3C-SiC, V_Si–N_C pair, 3C polytype, charge 0, spin 3/2, about C3v symmetry, nucleus: C with 4 Si at 1.88 to 1.90 Å, 2.91 Å from the atom with the most spin, mean of 3 alike
functional: PBEsol on HSE06 geometries
remark: a state with opposed spins is lower; not HSE06's ground state
isotropic ¹³C hyperfine coupling constant: 5.32 MHz
dipolar ¹³C hyperfine coupling constant T (A∥ = a_iso + 2T): 1.82 MHz
atomic spin population (Voronoi partitioning): 0.050 electrons